Computed values

At the GLLB-SC level, Sr2OCl2 (space group Cmmm) (at 3 GPa) (remark: doubtful) shows a direction-averaged hole mass m_h (harmonic mean) of 2.700 m0. At the PBEsol level, ZnSiO3 (space group R32) (remark: doubtful) shows a direction-averaged hole mass m_h (harmonic mean) of 1.281 m0. At the PBE level, SnGeO3 (space group Cm) shows a direction-averaged hole mass m_h (harmonic mean) of 0.794 m0. At the AM05 level, ordered Na0.5Li2.5P (space group P3m1) (remark: doubtful) shows a direction-averaged hole mass m_h (harmonic mean) of 0.611 m0. According to PBEsol, an isolated sheet of ordered W0.5Mo0.5S2 (uniaxial strain ε_yy = +1%, y in-plane and ⊥ shortest lattice vector) has a direction-averaged hole mass m_h (harmonic mean) of 0.481 m0, a total energy per atom referenced to zero strain of 1.007 meV per atom and an in-plane uniaxial stress (+ tensile, − compressive) of 1.299 N/m. According to PBEsol, Ge3Si3N8 (space group Pm) (+3% shear strain between [100] and [010]) has a direction-averaged hole mass m_h (harmonic mean) of 1.209 m0, a total energy per atom referenced to zero strain of 2.383 meV per atom and a stress in shear of 2.229 GPa. According to PBEsol, an isolated sheet of WSSe (-2% in-plane biaxial strain) has a direction-averaged hole mass m_h (harmonic mean) of 0.500 m0, a total energy per atom referenced to zero strain of 13.54 meV per atom and a mean in-plane stress (σ_xx + σ_yy)/2 (negative in compression) of -3.674 N/m. According to PBEsol, ScYAl2O6 (space group P-3m1) has a direction-averaged hole mass m_h (harmonic mean) of 1.142 m0. At the r²SCAN+SOC level, ordered SrSn0.5Ge0.5F4 (space group P4mm) (remark: doubtful) shows a direction-averaged hole mass m_h (harmonic mean) of 3.983 m0. At the PBEsol level, ordered In0.25Ga0.25Al0.5N (space group Pm) shows a direction-averaged hole mass m_h (harmonic mean) of 0.551 m0. At the PBE level, ordered HfSn0.5Si0.25Ge0.25O4 (space group Pmmm) (uniaxially strained by +1% along [010]) shows a direction-averaged hole mass m_h (harmonic mean) of 1.766 m0, a total energy per atom referenced to zero strain of 1.058 meV per atom and an applied uniaxial stress (σ > 0 for tension) of 3.054 GPa. At the PBE level, YLuSi2O7 (space group C2) (+1% uniaxial strain along [001]) shows a direction-averaged hole mass m_h (harmonic mean) of 2.671 m0, a total energy per atom referenced to zero strain of 0.515 meV per atom and an applied uniaxial stress (σ > 0 for tension) of 1.263 GPa. At the vdW-DF-cx level, ZnSnO2 (space group P4mm) (at 1.5 GPa) (remark: doubtful) shows a direction-averaged hole mass m_h (harmonic mean) of 0.749 m0. At the r2SCAN level, ordered Sn0.5Ge0.5S1.5Se0.5 (space group P1) (under biaxial strain of -1.5% in the (001) plane) (remark: doubtful) shows a direction-averaged hole mass m_h (harmonic mean) of 0.970 m0. According to TASK, Sn3Zn5Se7Te (space group Pm) has a direction-averaged hole mass m_h (harmonic mean) of 0.898 m0. According to rSCAN, perovskite KZnF3 (uniaxially strained by -1% along [001]) (remark: doubtful) has a direction-averaged hole mass m_h (harmonic mean) of 1.124 m0.